First-principles data

At the GGA-PBEsol level, an SnS-type monolayer of GeTe (relaxed from a polar start) (remark: not checked against measurements) shows a lattice parameter (armchair) of 4.236 Å, a lattice parameter in the zigzag direction of 4.174 Å, a distance between the top and bottom atomic planes of 3.04 Å, a polar displacement of the metal atoms along the armchair direction of 0.183 Å, an in-plane dipole moment per unit area (2D polarization) of 255 pC/m and a Z_eff per metal atom over its polar displacement of 7.7 e.

According to r2SCAN+rVV10, monolayer Ge2STe in the SnS structure, Ge and S on top, Ge and Te at the bottom (initialized with a polar distortion and relaxed) (remark: not checked against measurements; another form is lower than the polar one) has a lattice parameter (armchair) of 4.556 Å, a lattice parameter in the zigzag direction of 3.893 Å, a distance between the top and bottom atomic planes of 2.66 Å, a polar displacement of the metal atoms along the armchair direction of 0.535 Å and an electrostatic potential difference (top vacuum minus bottom vacuum) of -0.071 V.

According to LDA, monolayer SnGeSSe adopting the SnS structure, with Ge and S located above Sn and Se (initialized with a polar distortion and relaxed) (remark: not checked against measurements) has a lattice parameter (armchair) of 4.272 Å, a lattice parameter in the zigzag direction of 3.905 Å, a distance between the top and bottom atomic planes of 2.66 Å, a polar displacement of the metal atoms along the armchair direction of 0.358 Å, an in-plane dipole moment per unit area (2D polarization) of 318 pC/m and an electrostatic potential difference (top vacuum minus bottom vacuum) of -0.402 V.